Simulation summary

HSEsol run on orthorhombic Ba2SnBr3Cl3 in P212121 finished: volume = 29.6 Å³/atom
PBE0 run on rhombohedral NaTl2InF6 in R3 finished: volume = 18.7 Å³/atom
PBE run on orthorhombic Rb2Mn7S8 in C222 finished: volume = 23.0 Å³/atom
r2SCAN run on hexagonal CsSnAs in P63mc finished: volume = 36.2 Å³/atom
PBE run on Mg2NCl in R-3m finished: volume = 14.3 Å³/atom
r2SCAN run on RuPd2Be3 in P4/mmm finished: volume = 11.0 Å³/atom
r2SCAN+rVV10 run on monoclinic BaSi3P2S4 in C2 finished: volume = 22.7 Å³/atom
r2SCAN run on NiVO3 in C2/m finished: volume = 13.5 Å³/atom
PBE run on tetragonal LuOCl in P4/nmm finished: volume = 19.6 Å³/atom
r2SCAN run on cubic UMgPt2 in Fm-3m finished: volume = 19.3 Å³/atom
HSE06 run on AgAuO2 in P21/c finished: volume = 14.8 Å³/atom
r2SCAN+U run on orthorhombic FeRe2O8 in Pmn21 finished: volume = 17.9 Å³/atom
r2SCAN+U+rVV10 run on NbVF6 in R-3 finished: volume = 13.4 Å³/atom
r2SCAN run on monoclinic Ag3Zr2F14 in C2/m finished: volume = 15.2 Å³/atom
r2SCAN+rVV10 run on monoclinic AuI2Cl in P21/m finished: volume = 31.8 Å³/atom
PBE run on orthorhombic V3CoB4 in Immm finished: volume = 9.6 Å³/atom
r2SCAN run on trigonal TlBi(SeO3)2 in P-3m1 finished: volume = 22.5 Å³/atom
r2SCAN run on tetragonal MgCu2Si2 in I4/mmm finished: volume = 14.9 Å³/atom
r2SCAN run on rhombohedral NaTlCl2 in R-3m finished: volume = 27.2 Å³/atom
r2SCAN run on triclinic SnB6O4N4 in P1 finished: volume = 10.8 Å³/atom
r2SCAN+rVV10 run on Ga2SbAs in Pmc21 finished: volume = 25.4 Å³/atom
r2SCAN run on orthorhombic VCoNi in Imm2, spin-paired calculation finished: volume = 11.1 Å³/atom
r2SCAN run on Ca5Ni2O8 in Immm finished: volume = 12.9 Å³/atom
PBE run on orthorhombic Mg2Ag in Pnma finished: volume = 19.9 Å³/atom